| formula | symmetry | case | theory | formation energy from the elements [eV atom⁻¹] |
|---|---|---|---|---|
| CaAg4Al2 | I4/mmm | - | r²SCAN | -0.22 |
| ordered In1.875Al0.125TeS2 | Cm, No. 8 | - | HSEsol | -0.61 |
| Y2Co5B4 | Fmmm, No. 69 | - | r²SCAN | -0.45 |
| Ti16MnC8As7 | P-6m2, No. 187 | no spin | r²SCAN | -0.88 |